DFT results

the lanthanum zirconium titanium silicide La4ZrTi3Si4 (I-42m) was studied in vdW-DF2 (remark: doubtful: it includes the strain energy of another functional's geometry), where its energy of mixing from LaZrSi and LaTiSi in the P4/nmm structure equals 7.859 meV/atom.